Computed values

Formula; Symmetry; System; Method; Computed energy band gap [eV]; experimental value
CaReF6; R-3; -2.4% uniaxial strain along [0001], other dimensions held; B1WC; 3.56; -
InTe2; P-3m1; -1% biaxial strain in the (10-10) plane; GGA-PBEsol; 0.00; -
KAlTe2; I4/mcm; -; r2SCAN+D3(BJ); 2.15; -
Ti4O5; I4/m; +1% biaxial strain in the (001) plane; HSE12s; 0.00; -
C7H3F2N; P21/m; -; SCAN+rVV10; 3.57; -
wurtzite ZnSe; P63mc; -1.5% uniaxial strain along [11-20]; HSE06; 2.33; unstrained ZnSe (wurtzite, P63mc): band gap = 2.8 eV (300 K, direct)
Fe3Cu; Cmcm; -; HSE06; 0.00; -
Sc2FeZn4Ge2; I4/mmm; spins ferromagnetic; LDA; 0.00; -
Rb2LiAsF6; Fm-3m; -2.4% uniaxial strain along [001]; HSE06; 5.95; -
Mo6SnPb; Pm-3; +1.5% biaxial strain in the (001) plane, other dimensions held; r²SCAN; 0.00; -
ordered HfBr2.5Cl0.5; Amm2; -; GGA-PBEsol; 0.00; -
Na3TaF8; C2/c; at 4 GPa; r²SCAN; 5.65; -